compound; space group; system; method; result
mercury(II) iodide nitrate; Pnma; free carriers (electrons); HSE06+SOC; "maximum S²σ/τ at room temperature 9.7 ×10¹⁰ W/(m K² s); maximum S²σ/τ at 600 K 19 ×10¹⁰ W/(m K² s); maximum S²σ/τ at 900 K 25 ×10¹⁰ W/(m K² s)"
ordered Hg₀.₅Zn₀.₅Se; Pmn2₁; free carriers (electrons); HSE06+SOC; "S (900 K, doping 1e+18 cm⁻³) -329 uV/K; S (900 K, doping 1e+19 cm⁻³) -156 uV/K"
CaMnC₂O₆; R3̄; -; r2SCAN+U; "pressure shift rate of the highest-frequency vibrational mode 5.3 cm-1/GPa; Grueneisen coefficient of the highest-lying vibrational mode 0.34; minimum mode Grüneisen parameter γ_min (ω ≥ 50 cm-1) -2.6; bulk modulus of elasticity 91 GPa"
LaZnPO; P4/nmm; electrons; HSE06+SOC; largest ratio of power factor to scattering time at 900 K with a thermopower of at least 100 μV/K in magnitude 16 ×10¹⁰ W/(m K² s)
Sr(OH)Cl·4H2O; P-1; electrons; r2SCAN+SOC; "S (900 K, doping 1e+18 cm⁻³) -552 uV/K; S (900 K, doping 1e+19 cm⁻³) -355 uV/K; S (900 K, doping 1e+20 cm⁻³) -170 uV/K"
cobalt aluminum silicide (Co₂AlSi₂); P3̄m1; at 600 K; DFT (r2SCAN); "frequency at which the normalised accumulated lattice thermal conductivity reaches 50% 109 1/cm; frequency at which the normalised accumulated lattice thermal conductivity reaches 90% 227 1/cm"
CsRb2TlCl4; P2/m; -; r2SCAN+rVV10; "vibrational free energy at 50 K 14 meV atom⁻¹; vibrational free energy at 100 K 4 meV atom⁻¹; vibrational free energy at 200 K -31 meV atom⁻¹; vibrational free energy at 298 K -78 meV atom⁻¹; vibrational free energy at 600 K -266 meV atom⁻¹; vibrational free energy at 1000 K -576 meV atom⁻¹"
monoclinic TaS3; P21/m; at 600 K; r2SCAN+rVV10; "median phonon MFP for thermal transport 21 nm; median group speed of heat-conducting phonon modes 2.1 km s⁻¹; median τph (heat carriers) 8.1 ps"
Cs4Sb2O5; Cm; holes; r2SCAN+SOC; "maximum S²σ/τ at room temperature 8.8 ×10¹⁰ W/(m K² s); maximum S²σ/τ at 600 K 9.6 ×10¹⁰ W/(m K² s); maximum S²σ/τ at 900 K 8.2 ×10¹⁰ W/(m K² s)"
ScGe3; Cmcm; -; DFT (r2SCAN); "RMS atomic displacement (Sc, a axis, 298 K) 0.075 Å; √⟨u_b²⟩ of Sc at 298 K 0.077 Å; r.m.s. amplitude of thermal vibration of Sc along the c-axis at T = 298 K 0.077 Å; RMS atomic displacement (Ge, a axis, 298 K) 0.086 Å; √⟨u_b²⟩ of Ge at 298 K 0.086 Å; r.m.s. amplitude of thermal vibration of Ge along the c-axis at T = 298 K 0.083 Å"
SnP₂Se₃S₃; R3; -; r2SCAN+rVV10 and r2SCAN; "frequency of the most intense Raman mode 188 1/cm; area % of the strongest Raman peak 35; scattering efficiency of the most intense Raman band 11000 ×10⁻⁹ per cm per sr; Raman efficiency summed over all modes 31000 ×10⁻⁹ per cm per sr; isotropic average of the electronic dielectric tensor 7.41"
defect chalcopyrite CdIn2Te4; I-4; -; r2SCAN+rVV10 and r2SCAN; "piezoelectric stress coefficient e33 maximized over crystal orientation 0.19 C/m2; longitudinal piezoelectric d constant maximised over direction 4.6 pC/N; largest piezoelectric shear constant d 9.0 pC/N; magnitude of the hydrostatic piezoelectric coefficient dh 0.0 pC/N; piezoelectric voltage constant g33 maximized over crystal orientation 44.5 mV m/N; maximum k_t² 0.6 %"